Calculations on Mg2Cd2Zn3Se7 (R3m) with RPBE (remark: without LO-TO splitting) yield a highest-frequency Γ mode without LO–TO splitting of 308 cm⁻¹.
With GGA-PBEsol, we obtain for KNbH3 (No. 221) (remark: without LO-TO splitting) a highest-frequency Γ mode without LO–TO splitting of 1434 cm⁻¹.
With SevenNet-0 (machine-learned potential), we obtain for Hf2TiNbN4 (No. 65) (remark: without LO-TO splitting) a highest-frequency Γ mode without LO–TO splitting of 492 cm⁻¹.
With PET-OMat-S (machine-learned potential), we obtain for AlGaS3 (No. 161) (remark: without LO-TO splitting) a highest-frequency Γ mode without LO–TO splitting of 369 cm⁻¹.
Calculations on Li2MnCoP2 (No. 115) (+1% biaxial strain in the (001) plane, other dimensions held) with MACE-MPA-0 (machine-learned potential) (remark: without LO-TO splitting) yield a highest-frequency Γ mode without LO–TO splitting of 348 cm⁻¹.
With PET-MAD-S 1.6 (machine-learned potential), we obtain for CdZnSeTe (R3m) (+0.5% uniaxial strain along [1-100]) (remark: without LO-TO splitting) a highest-frequency Γ mode without LO–TO splitting of 203 cm⁻¹.
Calculations on Ti2GeO6 (C2) with MACE-MPA-0 (machine-learned potential) (remark: without LO-TO splitting) yield a highest-frequency Γ mode without LO–TO splitting of 882 cm⁻¹.
Calculations on SrTiN2 (No. 129) (at 5 GPa) with GGA-PBEsol (remark: without LO-TO splitting) yield a highest-frequency Γ mode without LO–TO splitting of 837 cm⁻¹.
With GGA-PBE, we obtain for Sc4InN5 (No. 139) (remark: without LO-TO splitting) a highest-frequency Γ mode without LO–TO splitting of 616 cm⁻¹.
With MACE-MPA-0+D3(BJ) (machine-learned potential), we obtain for Sr3CdNb2O9 (No. 164) (remark: without LO-TO splitting) a highest-frequency Γ mode without LO–TO splitting of 834 cm⁻¹.
Calculations on InGaS2 (No. 186) with PET-MAD-S 1.6+D3(BJ) (machine-learned potential) (remark: without LO-TO splitting) yield a highest-frequency Γ mode without LO–TO splitting of 332 cm⁻¹.
With GGA-PBE, we obtain for an atomically thin sheet of GeSe (germanium(II) selenide) (+0.75% biaxial strain in its plane) (remark: without LO-TO splitting) a highest-frequency Γ mode without LO–TO splitting of 232 cm⁻¹.
With MACE-MPA-0 (machine-learned potential), we obtain for Sn2Pb3Ge5 (No. 119) (remark: without LO-TO splitting) a highest-frequency Γ mode without LO–TO splitting of 178 cm⁻¹.
With GGA-PBE, we obtain for B2 nickel monoaluminide (No. 221) (remark: without LO-TO splitting) a highest-frequency Γ mode without LO–TO splitting of 282 cm⁻¹.
With PET-OMAD-S (machine-learned potential), we obtain for cubic lanthanum aluminium oxide (remark: without LO-TO splitting) a highest-frequency Γ mode without LO–TO splitting of 650 cm⁻¹.
Calculations on Janus SnSSe (P3m1) (at 1 GPa) with PBE+D3(BJ) (remark: without LO-TO splitting) yield a highest-frequency Γ mode without LO–TO splitting of 308 cm⁻¹.